Boltzmann transport at a constant relaxation time (r²SCAN's bands fitted to HSE06's, with spin-orbit coupling) run on quicklime (P6₃/mmc), temperature: 300, bands: hse06, doping: 19 finished: CRTA Seebeck coefficient α at nh = 10¹⁹ cm⁻³ and T = 300 K = 311 μV K⁻¹, m*_cond (10¹⁹ holes/cm³, 300 K) = 1.35 m_e, Nv*K* (p-type, 10¹⁹ cm⁻³, 300 K) = 0.70, p-type power factor maximised over carrier concentration at 300 K for a 10 fs scattering time = 3.4 μW/(cm K²), best-axis power factor S²σ at optimal hole doping at 300 K for a relaxation time of 10 fs = 9.4 μW/(cm K²), p-type PF_best/PF_worst at 300 K and the optimal doping for the best axis = 45.7
Boltzmann transport at a constant relaxation time (r²SCAN's bands fitted to HSE06's, with spin-orbit coupling) run on MgHgO2 (R-3m), temperature: 300, bands: hse06, doping: 19 finished: CRTA Seebeck coefficient α at nh = 10¹⁹ cm⁻³ and T = 300 K = 433 μV K⁻¹, m*_cond (10¹⁹ holes/cm³, 300 K) = 2.13 m_e, Nv*K* (p-type, 10¹⁹ cm⁻³, 300 K) = 1.6, p-type power factor maximised over carrier concentration at 300 K for a 10 fs scattering time = 17.2 μW/(cm K²), best-axis power factor S²σ at optimal hole doping at 300 K for a relaxation time of 10 fs = 26.5 μW/(cm K²), p-type PF_best/PF_worst at 300 K and the optimal doping for the best axis = 2.1
Boltzmann transport at a constant relaxation time (r²SCAN's bands fitted to HSE06's, with spin-orbit coupling) run on CdBaTe₂ (Pnma), temperature: 300, bands: hse06, doping: 19 finished: CRTA Seebeck coefficient α at nh = 10¹⁹ cm⁻³ and T = 300 K = 260 μV K⁻¹, m*_cond (10¹⁹ holes/cm³, 300 K) = 0.61 m_e, Nv*K* (p-type, 10¹⁹ cm⁻³, 300 K) = 1.3, p-type power factor maximised over carrier concentration at 300 K for a 10 fs scattering time = 4.2 μW/(cm K²), best-axis power factor S²σ at optimal hole doping at 300 K for a relaxation time of 10 fs = 9.4 μW/(cm K²), p-type PF_best/PF_worst at 300 K and the optimal doping for the best axis = 7.9
Boltzmann transport at a constant relaxation time (r²SCAN's bands fitted to HSE06's, with spin-orbit coupling) run on Cu₃SbS₄ (P-43m), temperature: 300, bands: hse06, doping: 19 finished: CRTA Seebeck coefficient α at nh = 10¹⁹ cm⁻³ and T = 300 K = 439 μV K⁻¹, m*_cond (10¹⁹ holes/cm³, 300 K) = 1.66 m_e, Nv*K* (p-type, 10¹⁹ cm⁻³, 300 K) = 2.5, p-type power factor maximised over carrier concentration at 300 K for a 10 fs scattering time = 20.5 μW/(cm K²), best-axis power factor S²σ at optimal hole doping at 300 K for a relaxation time of 10 fs = 20.5 μW/(cm K²), p-type PF_best/PF_worst at 300 K and the optimal doping for the best axis = 1.0